1. Pt(CH3)2(a) + H(a) → Pt(CH3)(a) + CH4(a) step at the silicon-terminated (011) plane of PtSi (indexed with b < a < c): r²SCAN+rVV10//rev-vdW-DF2 (remark: the same calculation in rev-vdW-DF2 missed its lab check; a pose with a barely broken bond is lower; a much lower path may exist) E_act vs. separately adsorbed reactants 1.39 eV
2. TiSi (Pnma), Si_i defect: RPBE + transition-state theory with r²SCAN vibrations (remark: the same calculation in r2SCAN missed its lab check on diffusion in compounds) log10 Dd ∥ a (defect diffusivity in cm²/s, T = 300 °C) -7.4
3. gas-phase ion-pair formation e⁻ + MoOCl(OtBu) → MoO(OtBu)⁺ + Cl⁻ + e⁻: ωB97M-V//ωB97X-D3(BJ) (remark: not checked against measurements) minimum energy thermochemically required for the reaction at 0 K 8.18 eV
4. single gas-phase pair of neutral Ar and Se atoms, lowest state found, referenced to the free atoms: scalar-relativistic Hartree-Fock (remark: not checked against measurements) pair potential V(r) at r = 0.2 Å 11303.9 eV, pair potential V(r) at r = 0.25 Å 6917.0 eV, pair potential V(r) at r = 0.3 Å 4488.9 eV, pair potential V(r) at r = 0.35 Å 3080.0 eV, pair potential V(r) at r = 0.4 Å 2217.2 eV, pair potential V(r) at r = 0.45 Å 1635.4 eV
5. gaseous WF6(SMe2), name: (dimethyl sulfide)hexafluorotungsten: ωB97X-D3(BJ) Hirshfeld charge of the tungsten atom 0.88 e, Hirshfeld (stockholder) charge of each F atom -0.20 e, Hirshfeld charge on the dimethyl sulfide ligand 0.31 e
6. single gas-phase pair of neutral P and Ca atoms, lowest state found, referenced to the free atoms: scalar-relativistic PBE0 (remark: not checked against measurements) pair potential V(r) at r = 1.6 Å 6.471 eV, pair potential V(r) at r = 1.8 Å 2.193 eV, pair potential V(r) at r = 2 Å 0.071 eV, pair potential V(r) at r = 2.2 Å -0.853 eV
7. *SiHOH → *OH + *SiH on the Si-terminated (110) facet of Mo3Si: rev-vdW-DF2 (remark: not checked against measurements) reaction energy with each species adsorbed separately 0.27 eV
8. vacuum-separated Hf0.5Zr0.5O2 (110) slab containing 6 cation planes and constructed from the tetragonal structure (space group P42/nmc), indices in the a, b, c = 3.6, 3.6, 5.2 Å setting, Hf/Zr alternating plane by plane, after adsorption of 1 HF per side per 26 Å² cell: one-shot HSE06 on r²SCAN+rVV10 orbitals and geometries (remark: not checked against measurements; it may have no barrier to the lower form; sensitive to the arrangement of H; only metastable; the k-mesh can miss a band edge) average ionization potential of the two surfaces 8.52 eV, average electron affinity (EA) of the top and bottom surfaces 2.96 eV, calculated band gap (counting any surface states) 5.56 eV